[DFT-HSE06] orthorhombic Mg₃CdS₃Se (space group Pmmm): mean atomic volume = 19 Å3/atom
[PET-OMAD-S (machine-learned potential)] tetragonal Y₂Pd₅Si₂ (space group P4/mmm), zinc-for-silicon substitution (Zn_Si), 1/8 substitution: energy of substitution = 1.1 eV
[DFT-PBEsol] monoclinic lanthanum sulfide(010) (space group C2/m), 18.9 Å thick film: electron affinity = 2.9 eV
[PET-OMat-S (machine-learned potential)] orthorhombic Y₃Pt₂PdIn₂Sn (space group Amm2): mean atomic volume = 22 Å3/atom
[DFT-r2SCAN] chalcopyrite magnesium germanium phosphide, yttrium-for-magnesium substitution (Y_Mg), 1/8 substitution: energy of substitution = 0.3 eV
[N12-SX] tetragonal CaY₄Rh₅ (space group P4/mmm): calculated energy band gap = 0.0 eV
[DFT-PBEsol] trigonal Sc₄Ni₆SiGe (space group P3̄m1): heat of formation = -0.7 eV atom⁻¹
[vdW-DF-C09] Y3Sc4InN8 (space group P-4m2), neutral Sc vacancy (site 1 of 3), 32-atom cell, from the pure elements (remark: doubtful: it includes the strain energy of another functional's geometry): energy of formation = 9.5 eV
[MS0] orthorhombic InAl₂As₃ (space group Cmc2₁), neutral arsenic monovacancy (V_As) (next to 3 Al and 1 In), cell size N_atoms = 36: total spin magnetic moment of the cell = 0.999 Bohr magnetons, maximum local spin moment = 0.060 Bohr magnetons
[DFT-PBEsol] hexagonal TiNb₂Zn₆(101̄0) (space group P6/mmm), 18.9 Å thick film: density of states within about 0.2 eV of the Fermi energy = 0.735 states/eV per atom
[r²SCAN+rVV10] tetragonal Sc₄ZrCu (space group P4/mmm), neutral scandium monovacancy (V_Sc) (12-fold site), cell size N_atoms = 24: density of states within about 0.4 eV of the Fermi energy = 1.211 states/eV per atom
[DFT-HSE06] tetragonal Ti₂Ga (space group I4/mmm): density of states within about 0.4 eV of the Fermi energy = 0.432 states/eV per atom
[DFT-HSE06] Au7CuIn2Sb2 (space group Fmmm), Zn substituting for Au (6-fold site), 1 in 14 (remark: doubtful): energy of substitution = 0.4 eV
[optB88-vdW] tetragonal Sc₂Ir₅B₂Si (space group P4/mbm), neutral scandium antisite on the iridium site (Sc_Ir) (4-fold site), 40-atom supercell, elemental reference states (remark: doubtful: it includes the strain energy of another functional's geometry): energy of formation = 1.5 eV
[DFT-PBEsol] monoclinic Li₄Ba₂SrCaP₄ (space group C2/m): mean interatomic distance between calcium and its 12 nearest neighbouring atoms = 3.048 angstrom, mean interatomic distance between strontium and its 12 nearest neighbouring atoms = 3.083 angstrom
[AM05] tetragonal Cd₂GeTe₄ (space group I4̄2m): calculated energy band gap = 1.1 eV
[HSEsol] Ca3Mg4 (space group P63/m), neutral Ca interstitial, 28-atom cell: density of states within about 0.4 eV of the Fermi energy = 0.611 states/eV per atom
[DFT-HSE06] BaAlGaO4 (space group P63): heat of formation = -2.7 eV atom⁻¹
[HSEsol] orthorhombic Ag₂PO₄(001) (space group Fddd), 5.9 Å thick film: density of states within about 0.2 eV of the Fermi energy = 0.315 states/eV per atom
[EAM (force field)] rhombohedral Ag₅Cu₂(112̄0) (space group R3̄m), 7.0 Å thick film: γ_surf = 1.2 J/m^2
[SG4] LaPtGe2 (space group Cmcm), (001) surface, 6.6 Å film: work function = 3.7 eV
[r²SCAN-L] cubic Pd₂ZnIn (space group Fm3̄m): calculated energy band gap = 0.0 eV
[SevenNet-l3i5 (machine-learned potential)] Hf3Pt2PdZnIn2 (space group Amm2): shear modulus (VRH average) = 26.62 GPa, Young's modulus (Voigt–Reuss–Hill average) = 74.95 GPa, ν (Hill average) = 0.408, longitudinal sound velocity vl (polycrystalline) = 3.617 km s⁻¹, speed of sound (shear waves, polycrystal) = 1.427 km s⁻¹, Debye temperature (elastic) = 181.3 K
[r²SCAN+rVV10] monoclinic MoRuNi (space group P2₁/m): density of states within about 0.2 eV of the Fermi energy = 0.730 states/eV per atom
[BEEF-vdW] Mg9La16Y2 (space group C2/m), close pair: density of states within about 0.4 eV of the Fermi energy = 1.323 states/eV per atom
[DFT-HSE06] rhombohedral CoCu₆Al(112̄0) (space group R3̄m), 8.0 Å thick film: calculated energy band gap = 0.0 eV
[HSE12s] In3Al2Sb5 (space group I-4m2), (100) surface, 6.8 Å film: calculated energy band gap = 0.5 eV
[DFT (LDA)] TiTe₄, film with its surfaces parallel to the (110) planes, ~14 Å thick: density of states within about 0.2 eV of the Fermi energy = 0.280 states/eV per atom
[DFT-r2SCAN] tetragonal BaNb₄O₆ (space group P4/mmm), lead-for-niobium substitution (Pb_Nb) (5-fold site), 1/16 substitution: density of states within about 0.4 eV of the Fermi energy = 0.218 states/eV per atom
[DFT-HSE06] monoclinic RhAg₂F₈(001) (space group C2/m), 8.7 Å thick film: net magnetization = 0.3 μ_B/atom
[DFT-r2SCAN] Fe16Co4Ni11Pt (space group Fmmm): density of states within about 0.4 eV of the Fermi energy = 0.742 states/eV per atom, spin polarization P close to the Fermi level = -63.58 %, maximum local spin moment = 3.041 Bohr magnetons
[DFT-PBEsol] trigonal BaCaAu₂As₂(112̄0) (space group P3̄m1), 11.1 Å thick film: work function = 3.5 eV